Crystal  Symmetry  System  Theory  Remark  Result
AsSbZn  P3m1  -  DFT-LDA  doubtful  average electron speed at the Fermi level 9.374 10⁵ m/s
L12 Pt₃Ti  Pm3̄m  -  optB88-vdW  -  average electron speed at the Fermi level 2.191 10⁵ m/s
Pd₂PtYb  P4/mmm  (001) in-plane biaxial strain of +1.6%  r²SCAN  doubtful  average electron speed at the Fermi level 0.693 10⁵ m/s; avg. in-plane stress (+ = tension) 2.671 GPa
CaNiO2  P4/mmm  at 8 GPa  r2SCAN-L  doubtful  average electron speed at the Fermi level 2.218 10⁵ m/s; degree of spin polarisation around EF -44.47 %; largest atomic spin magnetic moment 0.157 μB
hafnium mononitride (HfN)  P6₃/mmc  -2.25% axial strain along [0001] at fixed cross-section  DFT-LDA  doubtful  average electron speed at the Fermi level 5.047 10⁵ m/s
CsCl-type cobalt monosilicide  -  -1.6% uniaxial deformation along [001]  r²SCAN  -  average electron speed at the Fermi level 2.483 10⁵ m/s; degree of spin polarisation around EF -66.50 %; largest atomic spin magnetic moment 0.928 μB; σ (uniaxial, tension positive) -3.993 GPa
Co₂NiW  P4/mmm  -  HSE  -  average electron speed at the Fermi level 4.581 10⁵ m/s
MoNiV₂  P4/mmm  at 1.5 gigapascals  r²SCAN  doubtful  average electron speed at the Fermi level 2.422 10⁵ m/s
AgInSeTe  R3m  (0001) biaxial strain, ε∥ = +2.4%, ε⊥ = 0  HSE  doubtful  average electron speed at the Fermi level 3.905 10⁵ m/s
TiSn  P63/mmc  -  r²SCAN  doubtful  average electron speed at the Fermi level 2.515 10⁵ m/s
tetragonal caesium superoxide  I4/mmm  (001) biaxial strain, ε∥ = +2.4%, ε⊥ = 0  LAK  -  average electron speed at the Fermi level 0.917 10⁵ m/s
B19 IrW  -  +2.4% axial strain along [001] at fixed cross-section  r²SCAN  doubtful  average electron speed at the Fermi level 5.327 10⁵ m/s